DFT results

Task: estimate the r2SCAN result for a neutral vacant Se site (next to 3 Bi and 3 Sb) in a sheet of BiSbSe3 (35 atoms/cell) (remark: doubtful).
Answer: E_vac − E_CBM 4.69 eV

Task: estimate the HSE06@PBE result for a (11-20)-oriented surface of trigonal ordered In0.5Ga0.5N in P3m1, No. 156 (slab thickness = 8.4 Å).
Answer: E_vac − E_CBM 4.44 eV

Q: What does HSE06@PBE give for a (11-20)-oriented surface of trigonal YLaO3 in P3m1, No. 156 (slab thickness = 5.7 Å)?
A: The E_vac − E_CBM is 1.18 eV.

In the lab, TiO2 (rutile, P42/mnm) shows an electron affinity of 3.9 eV (approximate).
Task: estimate the PBEsol result for the (100) surface of rutile TiO2 in P42/mnm (9.2 Å film).
Answer: E_vac − E_CBM 5.31 eV

Task: estimate the HSE06@PBE result for neutral antisite Se on the Te sublattice in a sheet of GaInSeTe (36 atoms/cell) (remark: doubtful).
Answer: E_vac − E_CBM 4.02 eV

Q: What does PBE0@PBE give for a sheet of Sb2SSeTe (remark: doubtful)?
A: The E_vac − E_CBM is 3.94 eV.

Q: What does HSE06 give for substitutional Ge on the B site in a sheet of BSb (1-in-16 replacement)?
A: The E_vac − E_CBM is 4.54 eV.

Q: What does PBEsol give for a (100)-oriented surface of orthorhombic ordered In0.8Ga0.2Sb in Imm2, No. 44 (slab thickness = 9.1 Å)?
A: The E_vac − E_CBM is 3.91 eV.

Task: estimate the LDA result for a nanosheet of rhombohedral GeBiSbTe4 in R3m, No. 160 (1L) (remark: doubtful).
Answer: E_vac − E_CBM 4.69 eV

Q: What does MS2 give for a (11-20)-oriented surface of CuPt-ordered In0.5Ga0.5Sb (slab thickness = 8.9 Å)?
A: The E_vac − E_CBM is 3.95 eV.

Q: What does PBE give for a (100)-oriented surface of tetragonal ZnBaAsF in P4/nmm, No. 129 (slab thickness = 6.3 Å)?
A: The E_vac − E_CBM is 2.82 eV.

Q: What does rev-vdW-DF2 give for a nanosheet of monoclinic ZnGeCl6 in C2, No. 5 (1L)?
A: The E_vac − E_CBM is 5.43 eV.

Task: estimate the PBE result for a (11-20)-oriented surface of rhombohedral InCdScO4 in R3m, No. 160 (slab thickness = 5.1 Å).
Answer: E_vac − E_CBM 3.55 eV

Q: What does revPBE+D3(BJ) give for a nanosheet of Bi2Sb2TeSe5?
A: The E_vac − E_CBM is 4.91 eV.

Q: What does PBE+D3(BJ) give for a (100)-oriented surface of tetragonal ordered Al0.5Ga0.5N in P-4m2, No. 115 (slab thickness = 11.0 Å)?
A: The E_vac − E_CBM is 3.55 eV.

Task: estimate the RPBE+D3 result for a nanosheet of monoclinic BiSbTe3 in P2_1/m, No. 11 (2L).
Answer: E_vac − E_CBM 4.25 eV

Q: What does LDA give for a (001)-oriented surface of monoclinic CsSbO2 in C2/c, No. 15 (slab thickness = 4.7 Å)?
A: The E_vac − E_CBM is 2.23 eV.

Measurements on WO3 (P21/c) find an electron affinity of 6.4 eV.
Task: estimate the r2SCAN+rVV10 result for the (100) surface of tetragonal WO3 in P4/ncc (5.2 Å film).
Answer: E_vac − E_CBM 5.52 eV

Q: What does LDA give for a sheet of 3R-WS2 in R3m (2 layers) (remark: doubtful)?
A: The E_vac − E_CBM is 4.15 eV.

Task: estimate the PBEsol result for a (11-20)-oriented surface of rhombohedral Al2AsBi in R3m, No. 160 (slab thickness = 8.5 Å).
Answer: E_vac − E_CBM 4.11 eV

Task: estimate the PBEsol result for the (100) surface of HfTiO4 in P-421m (4.7 Å film).
Answer: E_vac − E_CBM 4.18 eV

In the lab, GaN (P63mc) shows an electron affinity of 4 eV.
Task: estimate the BLYP result for a (110)-oriented surface of cubic GaN (slab thickness = 11.2 Å).
Answer: E_vac − E_CBM 4.24 eV

Task: estimate the LDA result for a nanosheet of GaIn4AlTe3Se3 (remark: doubtful).
Answer: E_vac − E_CBM 4.34 eV

Experimentally, InP (F-43m) has an electron affinity of 4.4 eV (approximate value).
Task: estimate the LDA result for a (10-10)-oriented surface of WZ InP (slab thickness = 7.3 Å).
Answer: E_vac − E_CBM 4.05 eV

Q: What does LAK give for a (100)-oriented surface of tetragonal ordered In0.6Ga0.4As in I-4m2, No. 119 (slab thickness = 4.3 Å)?
A: The E_vac − E_CBM is 3.82 eV.

In experiments on MgO (Fm-3m), the electron affinity is 1 eV.
Q: What does HSE06 give for the (10-10) surface of wurtzite MgO in P63mc (11.4 Å film)?
A: The E_vac − E_CBM is 2.19 eV.

Task: estimate the rev-vdW-DF2 result for a nanosheet of Pt2Sn2S4TeSe3 (remark: doubtful).
Answer: E_vac − E_CBM 4.89 eV

Experiment gives SnO (P4/nmm) an electron affinity of 3.8 eV (printed film about 4 nm thick, UPS).
Task: estimate the rSCAN result for a sheet of α-SnO in P4/nmm (4 layers).
Answer: E_vac − E_CBM 3.86 eV

Task: estimate the rSCAN result for the (100) surface of Sc5InN6 in C2/m (6.8 Å film).
Answer: E_vac − E_CBM 2.76 eV

Task: estimate the TPSS result for a nanosheet of monoclinic SnSSe in C2/m, No. 12 (1L).
Answer: E_vac − E_CBM 5.18 eV

Task: estimate the PBEsol+D3(BJ) result for the (11-20) surface of GaAlPSb in P3m1 (8.2 Å film).
Answer: E_vac − E_CBM 3.90 eV

Q: What does r2SCAN give for a (110)-oriented surface of zinc-blende ScN (slab thickness = 10.3 Å)?
A: The E_vac − E_CBM is 1.83 eV.